Calculated properties

| Crystal | Space group | Functional | Compression modulus [GPa] |
|---|---|---|---|
| monoclinic K₂AuAl₃Te₆ | C2/c, monoclinic | DFT (r2SCAN) | 25 |
| cubic Mn₄CoPd₃ | Im3̄m, cubic | DFT (r2SCAN) | 148 |